reduced-density amorphous InGaZnO$_4$ (ρ = 4.75 g cm⁻³), O atom (bonded to 3 In and 1 Zn; 2.64 Å from the defect) at an O vacancy holding one H (charge +1; as H on metal; the missing O was bonded to 3 In; nearest metals In at 2.0 Å, In at 2.2 Å, In at 2.3 Å, Ga at 3.2 Å and Zn at 3.6 Å); LAK on r2SCAN geometries (remark: such values missed their lab check; a learned potential made the glass); ¹⁷O quadrupole coupling constant (C_Q) -1.86 MHz